Calculated properties

| Formula | Case | Theory | Remark | Shortest Al-Si bond length between adsorbate and surface [angstrom] |
|---|---|---|---|---|
| AlCl₃ on clean NiSi(010) (Pnma setting, b the shortest axis) | molecular adsorption, coverage 0.89 nm⁻² | vdW-DF2 | the thin slab distorts; the surface is metastable, as it has a lower form | 2.48 |